With r²SCAN, we obtain for the (111) face of AuCu3-type Ga<sub>3</sub>Lu (9.6 Å film) (remark: doubtful) a density of states within about 0.2 eV of the Fermi level of 0.510 states/eV per atom.
With r²SCAN, we obtain for Pb at the Zr position (site 2 of 3) in Zr<sub>5</sub>HfN<sub>6</sub> (space group P-1) (1 in 10) a substitution energy of 6.78 eV.
With GGA-PBE, we obtain for the (110) face of SnZnNiFe (space group P4mm) (8.6 Å film) a work function of 4.35 eV.
With PBEsol+D3(BJ), we obtain for C at the P position (site 4 of 5) in B<sub>6</sub>P<sub>5</sub>As (space group Cm) (1 in 15) a calculated widest gap near the Fermi level of 0.998 eV and a calculated gap between filled and empty levels of 0.000 eV.
With GGA-PBEsol, we obtain for Ni<sub>20</sub>Mg<sub>3</sub>B<sub>6</sub> (space group Fm-3m) a formation energy of -0.34 eV per atom.
Calculations on the (001) face of NiRuSi<sub>2</sub> (space group P2<sub>1</sub>) (9.1 Å film) with GGA-PBE yield a work function of 4.52 eV.
Calculations on PbCdTe2 (space group R-3m) with MACE-MPA-0 (machine-learned potential) yield a bulk modulus of 42 GPa.
Calculations on a (110) film of TaV4 (about 8 Å thick ({321} on the underlying cubic axes), with Ti for the outermost V) with GGA-PBE yield a work function of 3.69 eV.
Calculations on a neutral Se vacancy (site 5 of 6) in NbW3S2Se6 (space group P3m1) (36-atom cell) with GFN1-xTB (tight binding) yield a density of states within about 0.4 eV of the Fermi level of 0.389 states/eV per atom.
Calculations on Ge2STe (space group Cm) (under -2% of biaxial strain in the (100) plane ({0001} on the underlying hexagonal axes)) with HSE yield a calculated widest gap near the Fermi level of 0.476 eV and a calculated gap between filled and empty levels of 0.476 eV.
Calculations on the (10-10) face of wurtzite indium monoarsenide (space group P6<sub>3</sub>mc) (11.3 Å film) with RPBE yield an electron affinity of 4.26 eV. When InAs (zincblende, F-43m) is measured, the electron affinity is 4.9 eV (298 K).
Calculations on Ni<sub>5</sub>CoFeMn (space group P4/mmm) with GGA-PBEsol yield a density of states within about 0.4 eV of the Fermi level of 0.920 states/eV per atom, a spin polarisation near the Fermi level of -15.47 % and a largest spin moment on one atom of 3.054 μB.
With r²SCAN, we obtain for the (100) facet of NbWCr2N2 (space group P4/nmm) (7.5 Å thick) (remark: doubtful) a density of states within about 0.2 eV of the Fermi level of 0.730 states/eV per atom.
Calculations on Ga at the Ge position in GeSi<sub>2</sub>N<sub>4</sub> (space group Cc) (1 in 4) with SevenNet-0+D3(BJ) (machine-learned potential) yield a substitution energy of 0.64 eV.
Calculations on a neutral W vacancy in ZrW2 (space group I41/amd) (under -2.4% of biaxial strain in the (001) plane, 24-atom cell, W-rich) with PET-OMat-S (machine-learned potential) yield a formation energy of 3.29 eV.
With GGA-PBEsol, we obtain for the (110) face of PbCoNb (space group F-43m) (10.6 Å film) an electron affinity of 4.31 eV.